Task: estimate the HSE result for CdZnS2 (I-4m2).
Answer: theoretical largest spacing between adjacent energy levels near the Fermi level 2.462 eV and theoretical highest occupied to lowest unoccupied eigenvalue gap 2.462 eV